First-principles data

r2SCAN+rVV10 shifted to the HSE06 gap gives O7 S1 Te2 (Pmn21) a refractive index along the a axis at 589 nm of 2.08, a refractive index along the b axis at 589 nm of 2.06 and a refractive index nc at 589 nm of 2.08.

r2SCAN+rVV10 shifted to the HSE06 gap gives Na4Ho3TmSe8 (R-3m) a refractive index at 589 nm (E ⊥ c) of 2.58 and a refractive index nc at 589 nm of 2.40.

r2SCAN+U shifted to the HSE06 gap predicts that Ni2CrO2(BO3) (Pbam) has a refractive index along the a axis at 589 nm of 2.06, a refractive index along the b axis at 589 nm of 2.00 and a refractive index nc at 589 nm of 2.04.

r2SCAN shifted to the HSE06 gap + spin-orbit coupling gives Au1 K5 O2 Po1 (P4/mmm) a refractive index at 589 nm (E ⊥ c) of 1.93 and a refractive index nc at 589 nm of 2.12.

r2SCAN shifted to the HSE06 gap predicts that SCBO (I4/mcm) has a refractive index at 589 nm (E ⊥ c) of 1.84 and a refractive index nc at 589 nm of 1.61.

r2SCAN+U shifted to the HSE06 gap gives Al1 Co1 Mn1 O4 (P4122) a refractive index at 589 nm (E ⊥ c) of 2.25 and a refractive index nc at 589 nm of 1.98.

r2SCAN+U shifted to the HSE06 gap predicts that Bi2 Ca1 Ni1 O6 (P21/c) has an index of refraction at 589 nm for light polarized perpendicular to the ab-plane of 2.89, a refractive index along the b axis at 589 nm of 3.12 and a refractive index along the a axis at 589 nm of 3.25.

r2SCAN+rVV10 shifted to the HSE06 gap gives Tl3Ho3US8 (R-3m) a refractive index at 589 nm (E ⊥ c) of 2.48 and a refractive index nc at 589 nm of 2.45.

r2SCAN+U shifted to the HSE06 gap predicts that Br8 Li5 Mn1 (Cmmm) has a refractive index along the a axis at 589 nm of 1.50, a refractive index along the b axis at 589 nm of 1.66 and a refractive index nc at 589 nm of 1.95.

r2SCAN+rVV10 shifted to the HSE06 gap gives Br4 K1 Sb1 (C2/c) a refractive index n at 5° from [100] (λ = 589 nm) of 2.14, a refractive index along the b axis at 589 nm of 2.16 and a refractive index at 589 nm approximately along c* of 2.19.

r2SCAN shifted to the HSE06 gap + spin-orbit coupling predicts that Cl4 Fr2 Pb1 (I4/mmm) has a refractive index at 589 nm (E ⊥ c) of 2.02 and a refractive index nc at 589 nm of 1.86.

r2SCAN+rVV10 shifted to the HSE06 gap predicts that C8H6N4O8 (P21/c) has a refractive index n at 48° from [100] (λ = 589 nm) of 1.61, a refractive index along the b axis at 589 nm of 1.69 and a n(589 nm) at 37° from c of 1.89.